Relaxed structures from a DFT study of Hf on Si's site next to a vacancy of N in Si3N4 (P63/m)

They can include metastable forms and reference structures, such as a clean host or a free molecule. Learned potentials proposed many of the starting structures, and made any amorphous part.

A periodic cell (HfN95Si71, charge -3), relaxed in HSE06:
167
Lattice="0 -13.173 0 11.4082 -6.5865 0 -3.8027 6.5865 11.6245" pbc="T T T"
N 8.625 -15.344 0.728
Si 5.397 -14.701 0.717
Si 10.031 -14.329 0.729
N 5.22 -12.973 0.719
N 1.373 -11.197 0.685
N 8.968 -11.22 0.729
Si -0.208 -10.485 0.705
Si 7.39 -10.498 0.73
N 0.01 -8.771 0.737
Si 1.606 -8.109 0.728
Si 9.199 -8.111 0.726
N 1.41 -6.385 0.733
N 9.048 -6.384 0.741
Si 3.59 -3.918 0.745
N 1.013 -2.186 0.709
N 3.803 -2.2 0.702
Si 2.418 -1.166 0.68
N 4.829 -8.791 0.756
N 7.615 -8.794 0.771
Si 6.227 -7.758 0.784
N 5.171 -4.609 0.829
N 2.391 -13.393 2.11
Si 2.208 -11.67 2.122
N 10.38 -17.565 2.156
Si 7.816 -15.856 2.175
N 6.236 -15.148 2.168
N 9.996 -13.382 2.183
Si 5.188 -12.027 2.174
Si 9.811 -11.658 2.175
N 3.802 -10.995 2.168
N 6.586 -10.997 2.182
Si 4.017 -9.278 2.195
N 2.437 -8.554 2.186
N 10.038 -8.565 2.181
N 6.201 -6.805 2.243
Si 1.378 -5.436 2.184
Si 8.994 -5.433 2.178
Si 6.012 -5.084 2.239
N -0.006 -4.403 2.159
N 2.773 -4.415 2.197
N 7.606 -4.4 2.21
Si 0.211 -2.686 2.167
N 1.366 -11.193 3.532
N 8.619 -15.346 3.628
Si 5.397 -14.701 3.625
Si 10.024 -14.33 3.634
N 5.242 -12.975 3.613
N 8.979 -11.2 3.621
Si -0.213 -10.497 3.609
Si 7.395 -10.488 3.636
N 0 -8.777 3.631
N 4.822 -8.77 3.65
N 7.616 -8.777 3.646
Si 1.596 -8.111 3.639
Si 9.209 -8.109 3.636
N 1.407 -6.384 3.636
N 9.029 -6.383 3.631
Si 3.589 -3.916 3.645
N 1.027 -2.206 3.602
N 3.812 -2.211 3.583
Si 2.425 -1.174 3.57
Si 6.227 -7.75 3.674
N 5.166 -4.634 3.676
N 2.402 -0.209 4.936
Si 2.202 -11.679 4.985
N -1.087 2.228 5.041
Si 5.213 -12.021 5.077
N 3.812 -10.991 5.056
N 6.589 -10.961 5.073
Si 4.015 -9.278 5.105
N 2.433 -8.547 5.088
N -1.425 -6.785 5.076
N 6.217 -6.787 5.112
Si 1.38 -5.428 5.089
Si 8.974 -5.43 5.08
Si -1.591 -5.054 5.077
Si 5.999 -5.067 5.123
N 0 -4.395 5.058
N 2.781 -4.411 5.093
N 7.59 -4.4 5.099
Si 0.243 -2.672 5.091
Si 7.81 -2.686 5.079
N -1.358 -1.97 5.081
N 6.223 -2.012 5.065
N 1.295 -11.165 6.293
N 8.612 -15.345 6.532
N 5.386 -12.981 6.466
N 8.989 -11.184 6.519
Si -0.216 -10.484 6.484
N -0.021 -8.758 6.532
N 7.618 -8.783 6.547
N 4.817 -8.706 6.533
Si 1.584 -8.108 6.542
Si 9.213 -8.114 6.541
Si -1.398 -7.728 6.532
N 1.404 -6.375 6.539
N 9.031 -6.379 6.535
Si 3.573 -3.853 6.546
N 1.054 -2.198 6.516
N 3.795 -2.161 6.507
Si 5.384 -1.518 6.523
Si 7.369 -10.519 6.572
Si 6.244 -7.739 6.558
N 5.158 -4.613 6.562
Si 2.43 -0.969 6.589
Si 4.941 -12.182 7.989
N 6.584 -11.04 7.984
N 3.905 -10.869 8.002
Si 4.033 -9.222 7.999
N 2.427 -8.525 7.991
N -1.43 -6.773 7.976
N 6.216 -6.781 8.007
Si 1.383 -5.416 7.992
Si 6.008 -5.056 8.005
Si -1.588 -5.038 7.975
N 0.006 -4.377 7.984
N 2.781 -4.395 7.998
N 7.616 -4.394 7.993
Si 7.796 -2.672 7.984
Si 0.268 -2.641 7.991
N -1.351 -1.959 7.993
N 6.211 -2 7.988
Si -2.395 1.159 7.993
Hf 2.19 1.18 7.991
N -0.977 2.167 7.99
Si 7.368 -10.517 9.396
N -0.02 -8.761 9.434
N 7.618 -8.781 9.449
Si 1.584 -8.11 9.44
Si -1.398 -7.731 9.418
N 1.406 -6.376 9.443
N -2.42 -4.596 9.429
Si -2.195 -1.528 9.445
Si 2.43 -0.97 9.392
N -2.796 4.412 9.434
N 4.818 -8.701 9.465
Si 6.245 -7.736 9.457
N 5.157 -4.614 9.451
Si 3.572 -3.852 9.45
N 1.054 -2.198 9.467
N 3.794 -2.16 9.474
Si 5.383 -1.517 9.453
N -2.381 0.207 9.451
N 5.386 0.193 9.513
Si -0.214 2.686 9.496
N 1.298 2.009 9.691
Si 5.214 -12.017 10.901
N 3.814 -10.986 10.941
N 6.585 -10.953 10.894
Si 4.017 -9.273 10.891
N 2.433 -8.548 10.894
N -1.425 -6.788 10.867
N 6.215 -6.785 10.911
Si 1.383 -5.43 10.893
Si -1.591 -5.057 10.866
Si 5.996 -5.064 10.895
N 0.001 -4.398 10.906
N 2.783 -4.41 10.904
N 7.587 -4.401 10.889
Si 0.244 -2.674 10.892
Si 7.807 -2.687 10.887
N -1.357 -1.968 10.906
N 6.221 -2.012 10.91
Si -2.438 1.155 10.906
N -1.086 2.218 10.939
N 2.404 -0.207 11.043
Si 2.204 1.496 11

A periodic cell (HfN95Si71, charge -1), relaxed in HSE06:
167
Lattice="0 -13.173 0 11.4082 -6.5865 0 -3.8027 6.5865 11.6245" pbc="T T T"
N 8.669 -15.387 0.727
Si 5.379 -14.772 0.727
Si 2.386 -14.267 0.723
Si 10.032 -14.331 0.729
N 5.212 -12.973 0.728
N 8.949 -11.218 0.731
N 1.383 -11.149 0.721
Si -0.211 -10.481 0.719
Si 7.375 -10.494 0.732
N 0.011 -8.768 0.727
N 7.594 -8.78 0.725
N 4.819 -8.745 0.725
Si 1.599 -8.084 0.727
Si 9.185 -8.109 0.723
Si 6.223 -7.722 0.724
N 1.404 -6.363 0.727
N 9.021 -6.382 0.722
N 5.248 -4.611 0.725
Hf 3.462 -3.407 0.726
N 0.946 -2.195 0.725
N 10.403 -17.592 2.17
Si 7.852 -15.851 2.189
N 6.331 -15.072 2.205
N 9.985 -13.387 2.186
N 2.317 -13.319 2.189
Si 5.176 -12.025 2.167
Si 9.787 -11.665 2.182
Si 2.204 -11.607 2.178
N 3.805 -10.962 2.177
N 6.573 -10.988 2.188
Si 4.017 -9.248 2.178
N 10.004 -8.566 2.184
N 2.432 -8.541 2.184
N 6.209 -6.789 2.186
Si 1.353 -5.433 2.209
Si 8.992 -5.433 2.177
Si 6.02 -5.052 2.16
N -0.042 -4.406 2.187
N 7.629 -4.39 2.209
Si 0.175 -2.694 2.181
N 2.681 -4.394 2.345
N 3.811 -2.202 3.498
Si 5.424 -14.684 3.604
Si 10.037 -14.328 3.644
N 5.197 -12.963 3.631
N 1.383 -11.163 3.639
N 8.963 -11.214 3.64
Si -0.212 -10.494 3.622
Si 7.383 -10.497 3.637
N 0.003 -8.784 3.636
N 4.818 -8.752 3.636
N 7.596 -8.783 3.646
Si 1.591 -8.111 3.641
Si 9.185 -8.108 3.636
Si 6.223 -7.733 3.633
N 9.02 -6.384 3.631
N 5.185 -4.616 3.645
N 0.998 -2.164 3.626
Si 2.408 -1.149 3.591
N 8.661 -15.37 3.654
N 1.37 -6.4 3.659
Si 3.585 -3.937 3.68
Si 5.18 -12.019 5.081
Si 2.218 -11.655 5.073
N 3.806 -10.975 5.081
N 6.581 -10.998 5.091
Si 4.014 -9.259 5.086
N 2.429 -8.554 5.095
N -1.404 -6.792 5.097
N 6.2 -6.79 5.092
Si 1.379 -5.432 5.096
Si 8.986 -5.432 5.079
Si -1.591 -5.067 5.086
Si 6.018 -5.064 5.09
N -0.001 -4.387 5.087
N 2.788 -4.415 5.139
N 7.609 -4.39 5.1
Si 0.208 -2.67 5.08
Si 7.821 -2.675 5.087
N -1.383 -1.977 5.086
N 6.231 -1.968 5.078
N 2.402 -0.213 5.064
N -1.015 2.17 5.067
N 8.621 -15.341 6.544
N 5.211 -12.969 6.533
N 1.384 -11.209 6.524
N 8.979 -11.21 6.539
Si -0.2 -10.505 6.508
Si 7.395 -10.502 6.539
N 4.82 -8.758 6.537
N 7.604 -8.785 6.544
Si 1.595 -8.103 6.549
Si 9.194 -8.107 6.537
Si 6.225 -7.74 6.541
N 9.011 -6.384 6.529
N 1.016 -2.169 6.533
N 3.804 -2.198 6.509
Si 5.395 -1.52 6.527
Si 2.423 -1.155 6.522
N 0.003 -8.785 6.56
Si -1.38 -7.742 6.551
N 1.404 -6.381 6.551
N 5.185 -4.614 6.551
Si 3.598 -3.916 6.567
N -1.012 2.171 7.935
Si 5.183 -12.02 7.986
N 3.806 -10.978 7.975
N 6.588 -11.005 7.987
Si 4.018 -9.264 7.993
N 2.428 -8.554 8
N -1.401 -6.799 8.008
N 6.198 -6.789 7.991
Si 1.376 -5.431 8.002
Si -1.589 -5.067 7.993
Si 6.018 -5.064 8.001
N 0 -4.387 7.987
N 2.778 -4.409 8.008
N 7.608 -4.387 7.997
Si 0.211 -2.671 7.987
Si 7.814 -2.67 7.995
N -1.373 -1.969 7.985
N 6.222 -1.976 7.983
N 2.401 -0.208 7.976
Si -2.421 1.154 7.983
Si 2.216 1.518 7.984
Si 7.39 -10.494 9.438
N 4.858 -8.785 9.425
N 7.607 -8.784 9.445
Si 6.233 -7.741 9.441
N -2.423 -4.577 9.427
N 5.162 -4.624 9.447
N 1.016 -2.165 9.437
N 3.795 -2.196 9.427
Si -2.213 -1.525 9.438
Si 5.384 -1.521 9.434
Si 2.421 -1.148 9.437
N -2.431 0.186 9.42
N 5.218 0.202 9.436
N 1.382 1.968 9.429
Si -0.216 2.649 9.394
N -2.805 4.424 9.449
Si 1.621 -8.097 9.473
Si -1.395 -7.734 9.48
N 1.393 -6.376 9.45
Si 3.582 -3.91 9.456
N 0.009 -8.788 9.574
N -1.121 2.194 10.73
Si 5.19 -12.019 10.891
N 3.826 -10.977 10.865
N 6.6 -11.005 10.893
Si 4.049 -9.265 10.89
N 2.528 -8.485 10.873
N 6.182 -6.8 10.899
N -1.486 -6.732 10.882
Si 1.372 -5.438 10.915
Si 5.986 -5.078 10.905
Si -1.6 -5.019 10.889
N 0.001 -4.375 10.893
N 2.77 -4.401 10.902
N 7.565 -4.406 10.894
Si 0.214 -2.662 10.896
Si 7.781 -2.694 10.893
N -1.37 -1.954 10.895
N 6.202 -1.979 10.887
N 2.407 -0.203 10.885
Si -2.448 1.153 10.87
Si 2.217 1.533 10.914

A periodic cell (HfN95Si71, net moment 1 μB), relaxed in HSE06:
167
Lattice="0 -13.173 0 11.4082 -6.5865 0 -3.8027 6.5865 11.6245" pbc="T T T"
N 8.644 -15.363 0.727
Si 5.396 -14.684 0.728
Si 10.031 -14.328 0.729
Si 2.422 -14.234 0.723
N 5.21 -12.946 0.729
N 1.381 -11.169 0.722
N 8.957 -11.212 0.731
Si -0.213 -10.487 0.719
Si 7.384 -10.489 0.733
N 0.004 -8.775 0.727
N 7.607 -8.777 0.726
N 4.823 -8.742 0.726
Si 1.594 -8.095 0.727
Si 9.198 -8.103 0.723
Si 6.23 -7.726 0.725
N 1.401 -6.372 0.727
N 9.015 -6.379 0.721
N 5.249 -4.601 0.725
Hf 3.487 -3.499 0.726
N 1.057 -2.222 0.725
N 10.398 -17.59 2.169
Si 7.835 -15.848 2.183
N 6.276 -15.096 2.187
N 9.993 -13.382 2.183
N 2.359 -13.331 2.19
Si 5.179 -12.004 2.183
Si 9.793 -11.66 2.181
Si 2.21 -11.605 2.18
N 3.806 -10.956 2.179
N 6.58 -10.985 2.188
Si 4.018 -9.24 2.181
N 10.041 -8.551 2.172
N 2.427 -8.547 2.184
N 6.208 -6.789 2.185
Si 1.342 -5.452 2.21
Si 8.989 -5.431 2.176
Si 6.024 -5.061 2.173
N -0.031 -4.401 2.181
N 7.621 -4.385 2.202
Si 0.206 -2.695 2.184
N 2.685 -4.413 2.336
N 3.803 -2.21 3.501
N 8.635 -15.351 3.641
Si 5.407 -14.684 3.617
Si 10.031 -14.327 3.639
N 5.199 -12.963 3.631
N 1.379 -11.18 3.635
N 8.97 -11.209 3.638
Si -0.215 -10.5 3.621
Si 7.391 -10.493 3.639
N -0.005 -8.789 3.636
N 4.822 -8.751 3.638
N 7.609 -8.78 3.635
Si 1.585 -8.118 3.643
Si 9.201 -8.106 3.628
Si 6.23 -7.735 3.636
N 9.019 -6.383 3.626
N 5.181 -4.62 3.645
N 1.01 -2.167 3.631
Si 2.412 -1.151 3.611
N 1.368 -6.406 3.661
Si 3.582 -3.945 3.688
Si 5.183 -12.017 5.086
Si 2.219 -11.654 5.076
N 3.807 -10.975 5.081
N 6.584 -10.997 5.088
Si 4.015 -9.258 5.088
N 2.426 -8.561 5.095
N -1.406 -6.793 5.093
N 6.202 -6.792 5.092
Si 1.376 -5.438 5.1
Si 8.984 -5.435 5.077
Si -1.591 -5.068 5.086
Si 6.018 -5.068 5.094
N 0 -4.389 5.086
N 2.785 -4.42 5.139
N 7.607 -4.39 5.093
Si 0.209 -2.674 5.085
Si 7.815 -2.675 5.083
N -1.377 -1.975 5.082
N 6.223 -1.972 5.077
N 2.407 -0.213 5.07
N -1.019 2.17 5.066
N 8.619 -15.342 6.537
N 5.212 -12.97 6.535
N 1.381 -11.211 6.524
N 8.98 -11.21 6.539
Si -0.203 -10.508 6.506
Si 7.395 -10.502 6.54
N 4.817 -8.757 6.542
N 7.604 -8.787 6.541
Si 1.591 -8.107 6.548
Si 9.194 -8.11 6.533
Si -1.382 -7.744 6.543
Si 6.225 -7.742 6.543
N 9.009 -6.387 6.526
N 1.018 -2.171 6.535
N 3.804 -2.2 6.512
Si 5.395 -1.52 6.533
Si 2.424 -1.157 6.529
N 0 -8.788 6.561
N 1.405 -6.385 6.554
N 5.184 -4.615 6.551
Si 3.599 -3.918 6.568
N -1.017 2.166 7.936
Si 5.182 -12.02 7.988
N 3.804 -10.978 7.981
N 6.586 -11.004 7.988
Si 4.013 -9.262 7.995
N 2.419 -8.56 8.004
N -1.398 -6.799 8.001
N 6.197 -6.791 7.994
Si 1.378 -5.43 8
Si -1.588 -5.066 7.99
Si 6.018 -5.067 8.001
N 0.002 -4.388 7.991
N 2.781 -4.409 8.011
N 7.608 -4.389 7.997
Si 0.212 -2.671 7.989
Si 7.815 -2.673 7.988
N -1.375 -1.974 7.985
N 6.228 -1.973 7.986
N 2.404 -0.208 7.98
Si -2.426 1.148 7.978
Si 2.216 1.517 7.982
Si 7.388 -10.499 9.438
N 4.832 -8.766 9.438
N 7.6 -8.789 9.445
Si 6.228 -7.741 9.444
N -2.426 -4.594 9.431
N 5.17 -4.62 9.449
N 1.021 -2.164 9.439
N 3.808 -2.194 9.438
Si -2.218 -1.532 9.435
Si 5.399 -1.518 9.442
Si 2.428 -1.15 9.439
N -2.434 0.18 9.418
N 5.217 0.204 9.44
N 1.378 1.964 9.431
Si -0.22 2.641 9.388
N -2.793 4.42 9.442
Si 1.604 -8.098 9.463
Si -1.392 -7.736 9.46
N 1.395 -6.376 9.453
Si 3.591 -3.907 9.455
N -0.001 -8.796 9.573
N -1.117 2.174 10.74
Si 5.187 -12.017 10.892
N 3.818 -10.972 10.873
N 6.595 -11.003 10.894
Si 4.032 -9.261 10.896
N 2.472 -8.51 10.893
N 6.189 -6.795 10.9
N -1.444 -6.744 10.882
Si 1.376 -5.417 10.901
Si 5.991 -5.074 10.905
Si -1.594 -5.018 10.888
N 0.002 -4.369 10.895
N 2.777 -4.398 10.903
N 7.575 -4.401 10.901
Si 0.215 -2.653 10.896
Si 7.812 -2.695 10.889
N -1.375 -1.96 10.894
N 6.239 -1.964 10.899
N 2.406 -0.203 10.889
Si -2.46 1.134 10.868
Si 2.221 1.525 10.903

A periodic cell (HfN95Si71, charge +2, net moment 1 μB), relaxed in HSE06:
167
Lattice="0 -13.173 0 11.4082 -6.5865 0 -3.8027 6.5865 11.6245" pbc="T T T"
N 8.656 -15.368 0.726
Si 5.616 -14.565 0.726
Si 10.048 -14.332 0.728
Si 1.797 -13.839 0.724
N 5.216 -12.921 0.727
N 1.352 -11.277 0.723
N 8.961 -11.211 0.728
Si -0.235 -10.499 0.722
Si 7.391 -10.487 0.729
N 0.014 -8.797 0.729
N 7.61 -8.776 0.723
N 4.827 -8.734 0.728
Si 1.597 -8.107 0.728
Si 9.196 -8.108 0.723
Si 6.237 -7.725 0.726
N 1.403 -6.388 0.728
N 9.03 -6.384 0.723
N 5.247 -4.573 0.727
Hf 3.545 -3.504 0.728
N 1.052 -2.177 0.724
N 10.394 -17.593 2.178
Si 7.874 -15.87 2.188
N 6.304 -15.093 2.189
N 10.002 -13.386 2.18
N 2.307 -13.307 2.209
Si 5.188 -11.979 2.197
Si 9.79 -11.668 2.177
Si 2.223 -11.543 2.219
N 6.588 -10.982 2.185
N 3.814 -10.942 2.174
Si 4.028 -9.22 2.184
N 2.42 -8.572 2.184
N 10.051 -8.546 2.173
N 6.206 -6.786 2.182
Si 1.346 -5.466 2.201
Si 8.991 -5.443 2.182
Si 6.031 -5.066 2.186
N -0.022 -4.408 2.164
N 7.622 -4.393 2.194
Si 0.186 -2.718 2.221
N 2.69 -4.402 2.287
N 3.801 -2.207 3.428
N 8.644 -15.354 3.641
Si 5.405 -14.675 3.616
Si 10.036 -14.322 3.642
N 5.183 -12.959 3.623
N 8.977 -11.207 3.632
Si -0.228 -10.488 3.636
Si 7.398 -10.49 3.64
N -0.005 -8.783 3.64
N 7.612 -8.778 3.628
N 4.824 -8.744 3.64
Si 1.587 -8.121 3.648
Si 9.201 -8.104 3.637
Si 6.234 -7.733 3.639
N 9.02 -6.384 3.632
N 5.178 -4.613 3.637
N 1.014 -2.18 3.634
Si 2.405 -1.165 3.625
N 1.374 -11.159 3.652
N 1.388 -6.403 3.652
Si 3.581 -3.947 3.671
Si 5.182 -12.012 5.089
Si 2.218 -11.649 5.09
N 3.805 -10.973 5.078
N 6.585 -10.998 5.082
Si 4.014 -9.254 5.091
N 2.424 -8.563 5.099
N -1.402 -6.791 5.093
N 6.203 -6.788 5.091
Si 1.378 -5.437 5.095
Si 8.981 -5.433 5.085
Si -1.591 -5.068 5.083
Si 6.016 -5.067 5.096
N 0.002 -4.391 5.081
N 2.783 -4.409 5.12
N 7.604 -4.388 5.088
Si 0.206 -2.678 5.1
Si 7.814 -2.675 5.081
N -1.374 -1.974 5.085
N 6.218 -1.969 5.065
N 2.407 -0.214 5.064
N -1.024 2.176 5.079
N 8.617 -15.339 6.532
N 5.208 -12.968 6.532
N 1.375 -11.213 6.534
N 8.979 -11.211 6.534
Si -0.207 -10.504 6.521
Si 7.393 -10.5 6.536
N 4.815 -8.754 6.544
N 7.603 -8.785 6.538
Si 1.591 -8.105 6.55
Si 9.194 -8.109 6.537
Si -1.382 -7.742 6.541
Si 6.225 -7.74 6.541
N 1.409 -6.382 6.549
N 9.013 -6.384 6.533
N 5.182 -4.612 6.547
N 1.021 -2.171 6.539
N 3.803 -2.197 6.494
Si 5.393 -1.517 6.528
Si 2.423 -1.155 6.532
N -0.001 -8.785 6.582
Si 3.598 -3.915 6.558
Si 5.179 -12.019 7.985
N 3.8 -10.976 7.988
N 6.582 -11.002 7.984
Si 4.013 -9.262 7.992
N 2.414 -8.559 8.013
N -1.397 -6.799 8.008
N 6.198 -6.788 7.992
Si 1.38 -5.424 7.991
Si -1.587 -5.061 7.978
Si 6.016 -5.067 7.996
N 0.002 -4.386 7.994
N 2.784 -4.408 8.005
N 7.608 -4.39 8.001
Si 0.212 -2.667 7.992
Si 7.81 -2.678 7.973
N -1.374 -1.974 7.987
N 6.228 -1.972 7.98
N 2.406 -0.205 7.982
Si -2.426 1.147 7.984
Si 2.214 1.518 7.986
N -1.022 2.179 7.96
Si 7.376 -10.488 9.429
N 4.841 -8.77 9.435
N 7.6 -8.783 9.447
Si -1.398 -7.751 9.447
Si 6.232 -7.735 9.439
N -2.429 -4.572 9.418
N 5.176 -4.618 9.45
Si 3.598 -3.904 9.446
N 1.023 -2.158 9.441
N 3.811 -2.192 9.437
Si -2.217 -1.535 9.435
Si 5.399 -1.516 9.433
Si 2.432 -1.147 9.438
N -2.415 0.183 9.429
N 5.217 0.203 9.437
N 1.373 1.97 9.441
Si -0.223 2.639 9.407
N -2.791 4.408 9.438
Si 1.602 -8.089 9.462
N 1.381 -6.372 9.456
N -0.002 -8.793 9.647
N -1.113 2.186 10.793
Si 5.189 -12.029 10.889
N 3.819 -10.98 10.882
N 6.591 -11.007 10.89
Si 4.071 -9.283 10.888
N 2.501 -8.507 10.888
N 6.198 -6.799 10.901
N -1.496 -6.72 10.863
Si 1.385 -5.393 10.882
Si 5.988 -5.082 10.904
Si -1.581 -4.956 10.851
N 0.012 -4.356 10.9
N 2.785 -4.395 10.898
N 7.583 -4.408 10.916
Si 7.791 -2.719 10.852
Si 0.225 -2.633 10.897
N -1.382 -1.985 10.898
N 6.248 -1.959 10.897
N 2.405 -0.2 10.893
Si -2.457 1.12 10.879
Si 2.228 1.52 10.893

A periodic cell (HfN95Si71, charge +3), relaxed in HSE06:
167
Lattice="0 -13.173 0 11.4082 -6.5865 0 -3.8027 6.5865 11.6245" pbc="T T T"
Si 11.164 -17.115 0.725
N 8.485 -15.205 0.726
Si 6.327 -14.317 0.725
Si 10.038 -14.302 0.728
Si 1.666 -13.706 0.726
N 5.373 -12.934 0.725
N 1.319 -11.403 0.726
N 8.958 -11.218 0.728
Si 7.395 -10.475 0.727
N -0.024 -8.818 0.73
N 7.607 -8.77 0.722
N 4.822 -8.737 0.727
Si 1.574 -8.12 0.729
Si 9.194 -8.115 0.724
Si 6.231 -7.727 0.725
N 1.385 -6.403 0.729
N 9.046 -6.39 0.725
N 5.248 -4.546 0.726
Hf 3.555 -3.464 0.728
N 1.019 -2.11 0.726
N 10.375 -17.578 2.184
Si 7.879 -15.91 2.243
N 6.321 -15.103 2.204
N 10 -13.379 2.186
N 2.32 -13.315 2.212
Si 5.211 -11.972 2.203
Si 9.796 -11.653 2.182
Si 2.236 -11.565 2.245
N 3.822 -10.959 2.151
N 6.598 -10.97 2.189
Si 4.023 -9.226 2.178
N 2.402 -8.603 2.177
N 10.038 -8.551 2.178
N 6.199 -6.786 2.177
Si 1.345 -5.466 2.192
Si 8.997 -5.463 2.189
Si 6.023 -5.071 2.179
N -0.015 -4.399 2.158
N 2.703 -4.403 2.244
N 7.627 -4.412 2.186
Si 0.182 -2.703 2.217
N 3.802 -2.214 3.383
Si 5.392 -14.67 3.61
N 5.191 -12.958 3.618
N 8.98 -11.203 3.636
Si -0.23 -10.483 3.647
Si 7.404 -10.482 3.647
N -0.002 -8.78 3.641
N 7.607 -8.773 3.632
N 4.815 -8.747 3.632
Si 1.59 -8.123 3.648
Si 9.197 -8.108 3.645
Si 6.226 -7.733 3.636
N 1.399 -6.403 3.642
N 9.026 -6.387 3.641
N 5.183 -4.607 3.628
N 1.013 -2.183 3.633
Si 2.403 -1.17 3.617
N 8.662 -15.364 3.657
Si 10.046 -14.317 3.652
N 1.371 -11.161 3.656
Si 3.584 -3.953 3.653
Si 5.185 -12.011 5.091
Si 2.216 -11.656 5.096
N 3.803 -10.977 5.071
N 6.586 -10.997 5.083
Si 4.011 -9.256 5.086
N 2.421 -8.565 5.099
N -1.399 -6.791 5.099
N 6.197 -6.788 5.085
Si 1.38 -5.439 5.089
Si 8.983 -5.433 5.093
Si -1.589 -5.066 5.088
Si 6.016 -5.068 5.092
N 0.005 -4.394 5.08
N 2.785 -4.408 5.101
N 7.604 -4.387 5.085
Si 0.206 -2.679 5.101
Si 7.813 -2.675 5.096
N -1.375 -1.978 5.089
N 6.214 -1.969 5.055
N 2.411 -0.22 5.06
N -1.024 2.178 5.088
N 8.615 -15.336 6.54
N 5.209 -12.969 6.531
N 1.375 -11.216 6.538
N 8.979 -11.214 6.537
Si -0.206 -10.505 6.533
Si 7.395 -10.5 6.537
N 4.813 -8.754 6.535
N 7.603 -8.785 6.54
Si 9.194 -8.109 6.541
Si -1.382 -7.743 6.55
Si 6.224 -7.74 6.536
N 1.413 -6.382 6.545
N 9.015 -6.383 6.54
N 5.182 -4.61 6.54
Si 3.599 -3.915 6.546
N 1.021 -2.175 6.541
N 3.803 -2.197 6.482
Si 5.393 -1.518 6.524
Si 2.422 -1.158 6.53
N -0.001 -8.786 6.593
Si 1.591 -8.105 6.551
Si 5.181 -12.02 7.983
N 3.8 -10.977 7.991
N 6.582 -11.001 7.985
Si 4.011 -9.263 7.978
N 2.41 -8.561 8.02
N -1.389 -6.805 8.018
N 6.198 -6.786 7.987
Si 1.384 -5.423 7.984
Si -1.587 -5.067 7.978
Si 6.017 -5.064 7.99
N 0.001 -4.39 8.002
N 2.785 -4.406 7.995
N 7.61 -4.391 8.003
Si 0.21 -2.669 7.992
Si 7.808 -2.678 7.98
N -1.375 -1.976 7.991
N 6.226 -1.976 7.977
N 2.4 -0.207 7.982
Si -2.425 1.147 7.991
Si 2.214 1.514 7.988
N -1.02 2.181 7.979
Si 7.375 -10.482 9.426
N 4.86 -8.78 9.418
Si 6.242 -7.73 9.429
N -2.432 -4.574 9.42
N 5.179 -4.612 9.444
Si 3.603 -3.896 9.432
N 1.015 -2.162 9.447
N 3.805 -2.187 9.429
Si -2.213 -1.537 9.437
Si 5.394 -1.521 9.426
Si 2.424 -1.149 9.437
N -2.405 0.185 9.44
N 5.221 0.199 9.434
N 1.379 1.974 9.448
Si -0.22 2.633 9.425
N -2.792 4.408 9.444
N 7.603 -8.78 9.451
Si 1.59 -8.084 9.465
Si -1.399 -7.756 9.46
N 1.392 -6.371 9.457
N -0.001 -8.8 9.694
Si 4.077 -9.324 10.832
Si -1.567 -4.978 10.83
N -1.1 2.185 10.835
Si 5.194 -12.049 10.886
N 3.824 -10.999 10.89
N 6.573 -10.993 10.891
N 2.518 -8.517 10.872
N 6.195 -6.791 10.895
N -1.482 -6.728 10.866
Si 1.409 -5.385 10.872
Si 5.993 -5.067 10.898
N 0.019 -4.372 10.924
N 2.796 -4.382 10.889
N 7.591 -4.398 10.924
Si 7.787 -2.703 10.861
Si 0.221 -2.64 10.901
N -1.399 -2.016 10.907
N 6.235 -1.965 10.893
N 2.398 -0.201 10.895
Si -2.458 1.121 10.889
Si 2.22 1.514 10.898
